## Zr3Ti3Sn2 [P-6m2]
r²SCAN-L results
formation energy: -0.26 eV atom⁻¹

## HgScAu [P-62m]
MACE-MPA-0 (machine-learned potential) results
formation energy: -0.50 eV atom⁻¹

## tetragonal Rb2Sc2Sb2S [No. 139], same cell size and shape as Rb2Sc2Bi2S
r2SCAN results
average nearest-neighbor distance: 2.925 Å
⟨d⟩ from the Sb site to its 4 NNs: 3.143 Å

## cubic Cr2CoGe [No. 216]
WC results
remark: doubtful
magnetization M: 0.26 μB per atom